Simulation summary

GdScH2Cl4 [P-6m2]
functional: r²SCAN+rVV10 shifted to the HSE06 gap
static refractive index n(0): 2.05
high-frequency dielectric constant: 4.18
index of refraction at 589 nm: 2.11
Δn (long-wavelength limit): 0.158
589 nm birefringence: 0.190
Abbe number: 23

Ca2O4Sn [No. 64]
functional: r²SCAN shifted to the HSE06 gap
static refractive index n(0): 1.85
high-frequency dielectric constant: 3.42
index of refraction at 589 nm: 1.88
Δn (long-wavelength limit): 0.048
589 nm birefringence: 0.049
Abbe number: 40

Na3Cd2TcO6 [C2/m]
functional: r²SCAN shifted to the HSE06 gap
static refractive index n(0): 2.47
high-frequency dielectric constant: 6.11
Δn (long-wavelength limit): 0.879
589 nm birefringence: 2.083
E_onset (direct absorption, α = 1/μm): 1.71 eV
computed blueshift of the absorption onset from the bandgap: 0.09 eV

IO2PuSr [No. 11]
functional: r²SCAN+rVV10 shifted to the HSE06 gap
static refractive index n(0): 1.97
high-frequency dielectric constant: 3.88
index of refraction at 589 nm: 2.03
Δn (long-wavelength limit): 0.056
589 nm birefringence: 0.090
Abbe number: 17

Bi2O7TaY [No. 74]
functional: r²SCAN shifted to the HSE06 gap
static refractive index n(0): 2.34
high-frequency dielectric constant: 5.46
index of refraction at 589 nm: 2.44
Δn (long-wavelength limit): 0.067
589 nm birefringence: 0.072
Abbe number: 18

NpO8S2Tl [No. 12]
functional: r²SCAN shifted to the HSE06 gap
static refractive index n(0): 1.68
high-frequency dielectric constant: 2.83
index of refraction at 589 nm: 1.70
Δn (long-wavelength limit): 0.050
589 nm birefringence: 0.053
Abbe number: 55

C16H40Br6Mg4O5 [No. 82]
functional: r²SCAN+rVV10 shifted to the HSE06 gap
static refractive index n(0): 1.59
high-frequency dielectric constant: 2.52
index of refraction at 589 nm: 1.60
Δn (long-wavelength limit): 0.001
589 nm birefringence: 0.002
Abbe number: 52

K3O3Ru [No. 63]
functional: r²SCAN shifted to the HSE06 gap
static refractive index n(0): 1.84
high-frequency dielectric constant: 3.39
index of refraction at 589 nm: 1.92
Δn (long-wavelength limit): 0.102
589 nm birefringence: 0.135
E_onset (direct absorption, α = 1/μm): 2.54 eV

CoO24P6Sn2V3 [No. 1]
functional: r²SCAN+U shifted to the HSE06 gap
static refractive index n(0): 1.94
high-frequency dielectric constant: 3.75
index of refraction at 589 nm: 2.05
Δn (long-wavelength limit): 0.085
589 nm birefringence: 0.138
E_onset (direct absorption, α = 1/μm): 2.38 eV

KNaO [No. 129]
functional: r²SCAN shifted to the HSE06 gap
static refractive index n(0): 1.67
high-frequency dielectric constant: 2.80
index of refraction at 589 nm: 1.71
Δn (long-wavelength limit): 0.027
589 nm birefringence: 0.028
Abbe number: 24

BaCrF7Zn [No. 14]
functional: r²SCAN+U shifted to the HSE06 gap
static refractive index n(0): 1.55
high-frequency dielectric constant: 2.41
index of refraction at 589 nm: 1.56
Δn (long-wavelength limit): 0.012
589 nm birefringence: 0.013
Abbe number: 78

C16H16O7 [No. 43]
functional: r²SCAN+rVV10 shifted to the HSE06 gap
static refractive index n(0): 1.63
high-frequency dielectric constant: 2.66
index of refraction at 589 nm: 1.65
Δn (long-wavelength limit): 0.075
589 nm birefringence: 0.084
Abbe number: 54

half-Heusler FeTeTi
functional: r²SCAN shifted to the HSE06 gap
static refractive index n(0): 3.94
high-frequency dielectric constant: 15.5
index of refraction at 589 nm: 4.69
E_onset (direct absorption, α = 1/μm): 2.64 eV
computed blueshift of the absorption onset from the bandgap: 0.61 eV
E_onset (direct absorption, α = 10/μm): 2.86 eV

CmHSe [No. 187]
functional: r²SCAN shifted to the HSE06 gap
static refractive index n(0): 2.78
high-frequency dielectric constant: 7.70
index of refraction at 589 nm: 2.98
Δn (long-wavelength limit): 0.033
589 nm birefringence: 0.025
E_onset (direct absorption, α = 1/μm): 2.90 eV

BrCl6Rb2Sb [No. 2]
functional: r²SCAN+rVV10 shifted to the HSE06 gap
static refractive index n(0): 1.96
high-frequency dielectric constant: 3.83
index of refraction at 589 nm: 1.62
Δn (long-wavelength limit): 0.526
589 nm birefringence: 0.337
E_onset (direct absorption, α = 1/μm): 1.65 eV

C2H12Fe2N2O10P2 [No. 14]
functional: r²SCAN+U+rVV10 shifted to the HSE06 gap
static refractive index n(0): 1.73
high-frequency dielectric constant: 2.98
index of refraction at 589 nm: 1.76
Δn (long-wavelength limit): 0.055
589 nm birefringence: 0.065
Abbe number: 27

Cd6FeO8 [I4/mmm]
functional: r²SCAN+U shifted to the HSE06 gap
static refractive index n(0): 2.35
high-frequency dielectric constant: 5.53
index of refraction at 589 nm: 2.46
Δn (long-wavelength limit): 0.105
589 nm birefringence: 0.405
E_onset (direct absorption, α = 1/μm): 1.37 eV

BiCsSn [No. 186]
functional: r²SCAN+rVV10 shifted to the HSE06 gap
static refractive index n(0): 3.82
high-frequency dielectric constant: 14.6
index of refraction at 589 nm: 3.97
Δn (long-wavelength limit): 0.456
589 nm birefringence: 0.999
E_onset (direct absorption, α = 1/μm): 0.32 eV

At6Cs2Ta [No. 139]
functional: r²SCAN+rVV10 shifted to the HSE06 gap
static refractive index n(0): 2.33
high-frequency dielectric constant: 5.45
index of refraction at 589 nm: 2.82
Δn (long-wavelength limit): 0.148
589 nm birefringence: 0.470
E_onset (direct absorption, α = 1/μm): 2.11 eV

Rb2SmYTe4 [P2/m]
functional: r²SCAN+rVV10 shifted to the HSE06 gap
static refractive index n(0): 2.47
high-frequency dielectric constant: 6.11
index of refraction at 589 nm: 2.78
Δn (long-wavelength limit): 0.154
589 nm birefringence: 0.291
E_onset (direct absorption, α = 1/μm): 2.76 eV

BaFe2O14P4 [No. 15]
functional: r²SCAN+U shifted to the HSE06 gap
static refractive index n(0): 1.74
high-frequency dielectric constant: 3.02
index of refraction at 589 nm: 1.77
Δn (long-wavelength limit): 0.024
589 nm birefringence: 0.029
Abbe number: 28

BrCl3Mg2 [No. 166]
functional: r²SCAN+rVV10 shifted to the HSE06 gap
static refractive index n(0): 1.74
high-frequency dielectric constant: 3.03
index of refraction at 589 nm: 1.76
Δn (long-wavelength limit): 0.021
589 nm birefringence: 0.022
Abbe number: 48

CaFeNbO7Zr [No. 15]
functional: r²SCAN+U shifted to the HSE06 gap
static refractive index n(0): 2.14
high-frequency dielectric constant: 4.58
index of refraction at 589 nm: 2.21
Δn (long-wavelength limit): 0.070
589 nm birefringence: 0.075
Abbe number: 23

GeOSr3 [No. 74]
functional: r²SCAN+rVV10 shifted to the HSE06 gap
static refractive index n(0): 3.46
high-frequency dielectric constant: 11.9
index of refraction at 589 nm: 3.42
Δn (long-wavelength limit): 0.098
589 nm birefringence: 0.069
E_onset (direct absorption, α = 1/μm): 0.65 eV

CCaK3O7P [No. 11]
functional: r²SCAN shifted to the HSE06 gap
static refractive index n(0): 1.55
high-frequency dielectric constant: 2.40
index of refraction at 589 nm: 1.56
Δn (long-wavelength limit): 0.064
589 nm birefringence: 0.067
Abbe number: 70

C18H12F4I2N2 [P-1]
functional: r²SCAN+rVV10 shifted to the HSE06 gap
static refractive index n(0): 1.82
high-frequency dielectric constant: 3.31
index of refraction at 589 nm: 1.87
Δn (long-wavelength limit): 0.492
589 nm birefringence: 0.552
Abbe number: 23

As3Ba [No. 14]
functional: r²SCAN+rVV10 shifted to the HSE06 gap
static refractive index n(0): 3.26
high-frequency dielectric constant: 10.6
index of refraction at 589 nm: 4.36
Δn (long-wavelength limit): 0.278
589 nm birefringence: 0.453
E_onset (direct absorption, α = 1/μm): 1.81 eV

C2H12FFeN6O8S2 [C2/c]
functional: r²SCAN+rVV10 shifted to the HSE06 gap
static refractive index n(0): 1.63
high-frequency dielectric constant: 2.67
index of refraction at 589 nm: 1.66
Δn (long-wavelength limit): 0.129
589 nm birefringence: 0.137
Abbe number: 27

CrCsO6Te [No. 149]
functional: r²SCAN shifted to the HSE06 gap
static refractive index n(0): 1.97
high-frequency dielectric constant: 3.89
index of refraction at 589 nm: 2.07
Δn (long-wavelength limit): 0.126
589 nm birefringence: 0.176
E_onset (direct absorption, α = 1/μm): 2.73 eV

CsPdCl3 [Ibam]
functional: r²SCAN+rVV10 shifted to the HSE06 gap
static refractive index n(0): 1.86
high-frequency dielectric constant: 3.44
index of refraction at 589 nm: 1.91
Δn (long-wavelength limit): 0.338
589 nm birefringence: 0.402
Abbe number: 18

F4KNaRb [No. 36]
functional: r²SCAN shifted to the HSE06 gap
static refractive index n(0): 1.56
high-frequency dielectric constant: 2.44
index of refraction at 589 nm: 2.10
Δn (long-wavelength limit): 0.364
589 nm birefringence: 0.945
E_onset (direct absorption, α = 1/μm): 2.21 eV

CuF6HPb [No. 2]
functional: r²SCAN shifted to the HSE06 gap
static refractive index n(0): 1.84
high-frequency dielectric constant: 3.39
index of refraction at 589 nm: 2.05
Δn (long-wavelength limit): 0.482
589 nm birefringence: 0.854
E_onset (direct absorption, α = 1/μm): 2.39 eV